First-principles data

Within HSE06 on r2SCAN geometries, an O atom (of a hydroxyl; neighbours Zn at 1.96 Å (which has 4 O), In at 2.22 Å (6 O); H at 0.968 Å; 0.97 Å from the defect) at interstitial H (charge -1; as a hydroxyl; nearest metals Zn at 2.4 Å, Ga at 2.9 Å, In at 2.9 Å, In at 2.9 Å and In at 3.0 Å) in amorphous In-Ga-Zn oxide (In:Ga:Zn = 2:1:1) (remark: such values missed their lab check; a learned potential made the glass; it may ionize in a larger cell; metals trap two of the electrons, and in HSE06 such forms are almost never as stable as charge +1) is found to have a ¹⁷O C_Q of -6.49 MHz and an electric field gradient asymmetry parameter of 0.40.